First-principles data

| formula | system | functional | remark | cluster net charge from Bader analysis [e] |
|---|---|---|---|---|
| a 2-atom W cluster on 4H-SiC(0001), with one H on each top Si atom | lowest form found, including any reaction with the surface | r2SCAN+rVV10 | it reacts with the surface, and a lower structure may well be missing | 1.46 |